DFT results

| crystal | symmetry | method | remark | mixing enthalpy with respect to P-3m1 ZrTaSe₂Te₂ and P-3m1 ZrNbSe₂Te₂ [meV atom⁻¹] |
|---|---|---|---|---|
| Zr₂TaNbSe₄Te₄ | C2/m | BEEF-vdW | doubtful: it includes the strain energy of another functional's geometry | -0.824 |